Formula	Space group	System	Method	Result
L12 CrNi3	-	substitutional Mn on the Cr site, 1/8 substitution	LDA (VWN)	density of states within about 0.4 eV of the Fermi energy 1.214 states/eV per atom; spin polarization near EF 61.17 %; total spin moment ms of the cell 17.91 Bohr magnetons; maximum spin magnetic moment on a single atom 3.205 Bohr magnetons
Ca2Ni3RhSb4	C222, no. 21	-	r²SCAN	density of states within about 0.4 eV of the Fermi energy 0.573 states/eV per atom
Mg3Ni8Y	R3m, no. 160	substitutional Cd on the Mg site (next to 4 Mg and 12 Ni), 1/12 substitution	r²SCAN+rVV10	density of states within about 0.4 eV of the Fermi energy 0.874 states/eV per atom
PbO2	Pnma	-	OFR2	density of states within about 0.4 eV of the Fermi energy 0.575 states/eV per atom
δ′-NbN	P63/mmc	Ba substituting for Nb, 1 in 24	rev-vdW-DF2	density of states within about 0.4 eV of the Fermi energy 0.255 states/eV per atom
CrNTa	P31m, no. 157	substitutional C on the N site (site 2 of 2), 1/9 substitution	r²SCAN	density of states within about 0.4 eV of the Fermi energy 0.658 states/eV per atom
VZn3Ga3	R-3m	-	r²SCAN	density of states within about 0.4 eV of the Fermi energy 0.268 states/eV per atom; Hill-averaged shear modulus GH 64.00 GPa; modulus of elasticity (Hill average) 159.6 GPa; elastic stiffness coefficient c11 216.6 GPa; elastic stiffness coefficient c12 68.85 GPa; elastic stiffness coefficient c13 48.98 GPa
Hf4Ti3C2N5	R3m	Bi substituting for Hf (site 2 of 4), 25% Bi	PBEsol	density of states within about 0.4 eV of the Fermi energy 0.258 states/eV per atom
CoNi4Pd4	I4/mmm, no. 139	-	r²SCAN	density of states within about 0.4 eV of the Fermi energy 0.875 states/eV per atom; spin polarization near EF -68.20 %; maximum spin magnetic moment on a single atom 2.238 Bohr magnetons
Al2PdPt8	P-1, no. 2	neutral Al monovacancy, 33 atoms per supercell	HSE06	density of states within about 0.4 eV of the Fermi energy 0.537 states/eV per atom
Al2As2B5N5	R3m, no. 160	substitutional P on the N site (site 4 of 5), 20% P doping	mBEEF	density of states within about 0.4 eV of the Fermi energy 0.086 states/eV per atom
CuF12FeNa4Zn2	Cm, no. 8	-	r²SCAN	density of states within about 0.4 eV of the Fermi energy 0.120 states/eV per atom; spin polarization near EF -100 %; maximum spin magnetic moment on a single atom 3.930 Bohr magnetons